DFT results

Task: estimate the DFT (PBEsol) result for the band of the Si-O stretch of OH bonded to Si (2 modes per cell) at the reacting site after the step O-H* + MoO2Cl2 → O-MoO2Cl* + HCl on Si0.5Ge0.5(100), with OH on each dimer's Si and H on its Ge, on alternate sides of the row (cell area 1.2 nm²) (remark: not checked against measurements; one random arrangement of the alloy; the product may have lower forms).
Answer: infrared intensity I_⊥ (per cell, field perpendicular to the surface plane) 40 km/mol